CdHgZn2S4 (Cm) by LAK (remark: doubtful: it includes the strain energy of another functional's geometry) → E_form -0.8 eV per atom
trigonal Ge2 Si3 Sn1 (P3m1, No. 156) by PET-MAD-S 1.6 (machine-learned potential) → E_form 0.1 eV per atom
PdCl2 (Pnnm) by PBEsol → E_form -0.5 eV per atom [experimental value: formation enthalpy -163 kJ/mol (orthorhombic)]
hexagonal Br1 I2 Tl3 (P-6m2, No. 187) by MS2 → E_form -0.7 eV per atom
rhombohedral As1 B1 Ga1 Sb1 (R3m, No. 160) by PBE → E_form 0.1 eV per atom
ScTaO4 (Pc) by PBEsol → E_form -3.3 eV per atom
trigonal Cd1 Pb1 Te2 (P3m1, No. 156) by PET-OMAD-S (machine-learned potential) → E_form -0.2 eV per atom
tetragonal In6 Mo1 Ta1 (P4/mmm, No. 123) by SevenNet-l3i5 (machine-learned potential) → E_form 0.3 eV per atom
tetragonal Hf1 Nb1 O4 (I4_1/amd, No. 141) by LDA → E_form -3.4 eV per atom
Cu2ScAlO4 (C2/m) by SevenNet-0+D3(BJ) (machine-learned potential) → E_form -2.2 eV per atom
orthorhombic Ni3 Pd2 Ru1 Si3 (Amm2, No. 38) by WC (remark: doubtful: it includes the strain energy of another functional's geometry) → E_form -0.6 eV per atom
trigonal Pb6 S5 Te1 (P3m1, No. 156) by r2SCAN (remark: doubtful: it includes the strain energy of another functional's geometry) → E_form -0.5 eV per atom
monoclinic Hg1 Mg2 S2 Se1 (Cm, No. 8) by LDA → E_form -1.0 eV per atom
hexagonal C1 O2 (P6_422, No. 181) by PBE (remark: doubtful: it includes the strain energy of another functional's geometry) → E_form -0.6 eV per atom
monoclinic As2 Ga1 In2 P1 (Cm, No. 8) by PBEsol → E_form -0.2 eV per atom
tetrataenite (NiFe) by r2SCAN (remark: doubtful: it includes the strain energy of another functional's geometry) → E_form -0.1 eV per atom